Calculated properties

## monolayer of WSe2, recoil ejection of Se from the surface, kick along the outward normal to the Se atom, which has 3 Se-W bonds to the surface and is outermost, 1.51 nm² cell at 0 K
r2SCAN molecular dynamics results
remark: not checked against measurements
critical recoil energy: 6.07 eV
threshold recoil energy divided by the unrelaxed removal energy: 1.04

## intermediate in the gas-phase protonolysis reaction TaI5 + N2H4 → Ta(NH2NH)I4 + HI, singlet electronic state, H still bonded to N and Ta newly bonded to N, no other reacting bonds present
PW6B95-D3(BJ)//ωB97X-D3(BJ) results
remark: not checked against measurements
ΔH_298 with respect to the isolated reactants: -65.6 kJ/mol

## SiH3SiHSiH3 adsorbed on Ru/Si-terminated CsCl-type RuSi(110) precovered with 1.2 dmbd per nm², 1.7 nm² cell, dmbd: 2,3-dimethylbutadiene
rev-vdW-DF2 results
remark: this method missed its lab check on clean surfaces; a bond is so stretched that an adsorbate may be little more than its pieces; an adsorbed state may be short-lived
E_form using SiH4 gas and H2 gas as references: -2.67 eV

## silicon, complex formed by an O interstitial defect and a monovacancy, charge +1, spin 1/2, about C2v symmetry, nucleus: Si with 4 Si at 2.35 Å, 3.86 Å from the atom with the most spin, mean of 2 alike
HSE06 results
spin density integrated over the atom's Voronoi cell: 0.003 electrons
integrated s spin density inside the atomic PAW sphere: 0.001 electrons